First-principles data

a Si vacancy with added 3 H near the interface of SiO2 on the polar faces of 4H-SiC (0.7 Å into the 4H-SiC from interface 1, the Si face, (0001), of 4H-SiC against SiO2) was studied in r2SCAN (remark: one site in one model; not checked against measurements), where its binding energy (positive if bound) relative to 3 free H atoms (Fermi level at the CBM of 4H-SiC) equals 10.98 eV.